First-principles data

HgSb3 (space group I4/mmm); r2SCAN; formation energy from the elements: 0.32 eV per atom
ScGe2GaTe5 (space group P3m1); r2SCAN (remark: doubtful: it includes the strain energy of another functional's geometry); formation energy from the elements: -0.43 eV per atom